compound & space group & case & theory & result \\
\hline
AgZn$_{2}$GaS$_{4}$ & I$\bar{4}$2m & - & HSE06 with spin-orbit coupling where it matters, over all directions & electron effective mass 0.21 m0 \\
Pm$_{4}$HgS$_{2}$ & P6$_{3}$/mmc & (0001) slab & r2SCAN+rVV10 & work function Φ 3.42 eV \\
K$_{2}$PbIn$_{2}$O$_{6}$ & C2/m & - & a fit to the RPA's screening (on r2SCAN's bands) & reciprocal screening length 1.33 Å⁻¹ \\
Zr$_{3}$Sn$_{7}$O$_{20}$ & Cmmm & - & DD-r2SCANH with spin-orbit coupling & E$_{g}$^dir − E$_{g}$ (DD-r2SCANH) 0.00 eV \\